Computed values

compound & space group & system & lab value & theory & γ_surf [J/m2] \\
\hline
cubic gallium phosphide (110) surface & - & 5.8 Å thick film & surface energy = 1.5 J/m² (single crystal, (110) face, indentation bend fracture) & PBE+D3(BJ) & 1.1 \\
Co2Sb & P4/nmm & (100) surface, 5.6 Å film & - & PET-OMat-S (machine-learned potential) & 1.2 \\